(101)-oriented alpha-cristobalite SiO2 with 4.9 Q3 Si-OH surface sites per nm², band of the Si-O stretch of O bonded to Hf and Si (mixed with the Hf-O stretch of O bonded to Hf and Si; one mode per cell) at the reacting site before the step O-HfCl2(OH)* + H2O → O-HfCl(OH)2* + HCl (earlier: HfCl4 binds at O-H and loses Cl as HCl, then H2O replaces the grafted group's Cl with OH, releasing HCl), 1.6 nm² supercell; r²SCAN+rVV10 (remark: not checked against measurements); infrared intensity per cell for polarization perpendicular to the surface 160 km/mol